Computed values

r²SCAN gives FeNb14Ta in P4/mmm (remark: metallic, and in good metals electrons carry most of the heat) a ratio of bulk modulus to shear modulus of 5.62, a longitudinal wave velocity of 4.85 km s⁻¹, a vt of 1.84 km s⁻¹, a mean sound velocity vm of 2.09 km s⁻¹, a Debye temperature (ΘD) of 239 K and a κ_min of 0.70 W/mK.
r²SCAN gives B4Ca2Ir5 in Fmmm (remark: metallic, and in good metals electrons carry most of the heat) a ratio of bulk modulus to shear modulus of 1.86, a longitudinal wave velocity of 5.42 km s⁻¹, a vt of 3.04 km s⁻¹, a mean sound velocity vm of 3.38 km s⁻¹, a Debye temperature (ΘD) of 419 K and a κ_min of 1.1 W/mK.
r²SCAN gives PdSc2Sn in P2_1/m (remark: metallic, and in good metals electrons carry most of the heat) a ratio of bulk modulus to shear modulus of 2.23, a longitudinal wave velocity of 4.84 km s⁻¹, a vt of 2.56 km s⁻¹, a mean sound velocity vm of 2.86 km s⁻¹, a Debye temperature (ΘD) of 309 K and a κ_min of 0.73 W/mK.
r²SCAN gives Bi2O7Se in P1 a ratio of bulk modulus to shear modulus of 1.90, a longitudinal wave velocity of 3.47 km s⁻¹, a vt of 1.93 km s⁻¹, a mean sound velocity vm of 2.15 km s⁻¹, a Debye temperature (ΘD) of 261 K and a κ_min of 0.68 W/mK.
r²SCAN predicts that Mg3PdSc4 in P4/mmm (remark: metallic, and in good metals electrons carry most of the heat) has a ratio of bulk modulus to shear modulus of 2.13, a longitudinal wave velocity of 5.32 km s⁻¹, a vt of 2.86 km s⁻¹, a mean sound velocity vm of 3.19 km s⁻¹, a Debye temperature (ΘD) of 340 K and a κ_min of 0.79 W/mK.
r²SCAN predicts that AsEuPt in I4_1md (remark: metallic, and in good metals electrons carry most of the heat) has a ratio of bulk modulus to shear modulus of 2.67, a longitudinal wave velocity of 3.71 km s⁻¹, a vt of 1.85 km s⁻¹, a mean sound velocity vm of 2.08 km s⁻¹, a Debye temperature (ΘD) of 220 K and a κ_min of 0.52 W/mK.
r²SCAN gives Ag3Au2Sc3 in P-62m (remark: metallic, and in good metals electrons carry most of the heat) a ratio of bulk modulus to shear modulus of 2.45, a longitudinal wave velocity of 4.05 km s⁻¹, a vt of 2.08 km s⁻¹, a mean sound velocity vm of 2.33 km s⁻¹, a Debye temperature (ΘD) of 257 K and a κ_min of 0.63 W/mK.
r²SCAN predicts that ZrTiPdCu in P4mm (remark: metallic, and in good metals electrons carry most of the heat) has a ratio of bulk modulus to shear modulus of 2.36, a longitudinal wave velocity of 5.30 km s⁻¹, a vt of 2.76 km s⁻¹, a mean sound velocity vm of 3.09 km s⁻¹, a Debye temperature (ΘD) of 362 K and a κ_min of 0.93 W/mK.
r2SCAN+rVV10 predicts that C9H13NO6S in P2_1 has a ratio of bulk modulus to shear modulus of 3.02, a longitudinal wave velocity of 4.46 km s⁻¹, a vt of 2.14 km s⁻¹, a mean sound velocity vm of 2.40 km s⁻¹, a Debye temperature (ΘD) of 342 K and a κ_min of 1.1 W/mK.
r²SCAN gives zinc orthotellurate in C2/c a ratio of bulk modulus to shear modulus of 2.90, a longitudinal wave velocity of 6.05 km s⁻¹, a vt of 2.94 km s⁻¹, a mean sound velocity vm of 3.30 km s⁻¹, a Debye temperature (ΘD) of 436 K and a κ_min of 1.3 W/mK.
r2SCAN+rVV10 predicts that orthorhombic palladium diselenide has a ratio of bulk modulus to shear modulus of 2.03, a longitudinal wave velocity of 3.36 km s⁻¹, a vt of 1.83 km s⁻¹, a mean sound velocity vm of 2.04 km s⁻¹, a Debye temperature (ΘD) of 218 K and a κ_min of 0.50 W/mK.
r²SCAN predicts that Al3Ba5In2Sn in P-6m2 (remark: metallic, and in good metals electrons carry most of the heat) has a ratio of bulk modulus to shear modulus of 1.79, a longitudinal wave velocity of 3.29 km s⁻¹, a vt of 1.86 km s⁻¹, a mean sound velocity vm of 2.07 km s⁻¹, a Debye temperature (ΘD) of 190 K and a κ_min of 0.37 W/mK.